We ran r²SCAN on Ti2TaSi2 (P4/mbm) and found that its shear modulus is 118 GPa and its Young's modulus is 288 GPa.

We ran r2SCAN+rVV10 on Sc3SbTe3 (P-3) and found that its shear modulus is 31 GPa and its Young's modulus is 75 GPa.

We ran r²SCAN on Rb3BiO3 (P213) and found that its shear modulus is 9 GPa and its Young's modulus is 23 GPa.

When LiMg7Sn3VO16 (P2) is calculated with r²SCAN, the shear modulus is 67 GPa and the Young's modulus is 172 GPa.